Calculated properties

unsupported 6-cation-layer Hf0.5Zr0.5O2 (101) slab cleaved from the tetragonal P42/nmc phase, Miller indices for a 3.6 × 3.6 × 5.2 Å cell, alternating Hf and Zr planes, unpassivated, 2 Nd_Hf + 1 V_O per 45 Å² cell, dopants in the subsurface cation layer | LDA on r2SCAN+rVV10 geometries (remark: not checked against measurements; the doped film is only metastable) | solution energy (taking up hexagonal Nd2O3 and giving off monoclinic HfO2) -0.667 eV per Nd | change on doping in the vacuum-level step (face near the dopants minus far face) -1.19 eV